Computed values

| Formula | Space group | Case | Method | Remark | Result |
|---|---|---|---|---|---|
| WRu7 | P-6m2 | neutral W vacancy, W-rich | r2SCAN | ends as Ru on W's site beside a vacancy of Ru | defect formation enthalpy ΔHf 3.13 eV |
| tetragonal ZnAu₂O₄ | I4₁/amd, No. 141 | Mössbauer signal from 197Au nuclei | r2SCAN | - | quadrupole splitting ΔEQ of Au -1.05 mm/s; gold electric field gradient (Vzz) -9.91 ×10²¹ V/m²; asymmetry parameter of the electric field gradient at Au 0.11 |
| NbSe₂ contact to 1L-Bi₂Te₃ | - | - | r2SCAN+rVV10 with HSE06 band edges | this method failed a lab check: a barrier's change between two contacts, against spectra | Schottky barrier to the conduction band 0.243 eV; Schottky barrier to the valence band 0.195 eV |
| orthorhombic Sr₂YMnS₅ | Cmc2₁, No. 36 | - | r2SCAN | - | root-mean-square displacement of Sr along one axis at 0 K 0.046 Å; root-mean-square displacement of Y along one axis at 0 K 0.041 Å; root-mean-square displacement of Mn along one axis at 0 K 0.049 Å; root-mean-square displacement of S along one axis at 0 K 0.056 Å |
| monoclinic CuNb₃O₈ | P2₁/c, No. 14 | - | r2SCAN | - | Fröhlich α (electrons) 2.80; electron-polaron binding energy Eb 192 meV; polaron mass for electrons 10 m_e |
| Bi14Mo5O36 | C2 | holes | HSE06 | The holes are so heavy that they may hop rather than move in bands, which the calculation assumes | max. power factor/τ (T = 300 K) 3.6 ×10¹⁰ W/(m K² s); max. power factor/τ (T = 600 K) 4.8 ×10¹⁰ W/(m K² s) |
| orthorhombic Y₂RuIrGa₄ | Amm2, No. 38 | - | r2SCAN | - | iridium electric field gradient (Vzz) 14.8 ×10²¹ V/m²; asymmetry parameter of the electric field gradient at Ir 0.97 |
| triclinic lithium ditungstate | P-1, No. 2 | Ta substituting for W (Ta_W), 2i site, fractional coordinates 0.19, 0.95, 0.84, growth regime where this defect forms most readily | r2SCAN with HSE06 band edges | further charges may be stable | defect formation energy at mid-gap 1.09 eV |